At the r²SCAN level, interstitial N at the coincidence interface of C54 TiSi2(001) with N-terminated TiN(111) (1 solute per 1.38 nm², 7:19 surface-cell coincidence, twist 4.2°, TiN strain -3.1% and -3.6%, axes set so that a < b < c) (remark: not checked against measurements; an idealized interface, with no sites tried inside the TiN; may depend strongly on the coverage; the host has moments that may be an artifact; the conductor would break within itself first; the fracture surfaces are metastable) shows a free-surface segregation energy from an interstitial site in bulk TiSi₂ (negative if bound), solute on the TiN fracture surface of -0.29 eV.